diffusion of fluorine along the Σ3 (112)[1-10] symmetrical tilt grain boundary in body-centered cubic molybdenum | RPBE (remark: the same calculation in r2SCAN missed its lab check) | substitutional fluorine energy relative to the most stable fluorine state there: 0.00 eV | relative stability of the F interstitial (energy above the lowest-energy F state there): 0.04 eV